DFT results

Crystal; Case; Theory; Remark; Result
reconstructed fluorinated h-La₂O₃(0001) with F, after substitution of 1.7 O nm⁻² by 2 F apiece; surface area of 1.20 nm² per cell; r2SCAN+rVV10; from a provisional projection; "average ICOHP of intact back bonds to F and O before modification, for surface La that bonds to 1 added F -3.09 eV; average ICOHP per intact back bond to F or O on the modified surface, for surface La coordinated by 1 added F -3.18 eV"
fluorinated monoclinic HfO₂(001), with 7.6 bridging F per nm², after replacing 1.9 O per nm² by 2 F each; surface area of 1.05 nm² per cell; r2SCAN+rVV10; "a rebuilt layer, which a real surface needn't reach; from a provisional projection; the starting surface has a lower form"; average ICOHP of intact back bonds to F and O before modification, for surface Hf that bonds to 1 added F -4.36 eV
fluorinated anatase TiO2(101), with 5.2 terminal F and 5.2 bridging F per nm², after replacing 5.2 O per nm² by 2 F each; 1.16 nm² cell; r2SCAN+rVV10; "a rebuilt layer, which a real surface needn't reach; from a provisional projection"; "mean ICOHP of the intact back bonds to F, O before the modification (lifted surface Ti bonded to 1 F of the added atoms) -4.02 eV; mean ICOHP of the intact back bonds to F, O after the modification (lifted surface Ti bonded to 1 F of the added atoms) -3.68 eV"